Simulation summary

BaSr$_3$SSe$_3$ (space group #47)
functional: HSE06+BSE
refractive index at 589 nm with excitons: 2.529

KLiCdS$_2$ (space group #119), at the lattice parameters of KLiZnS$_2$
functional: HSE06+BSE
refractive index at 589 nm with excitons: 2.371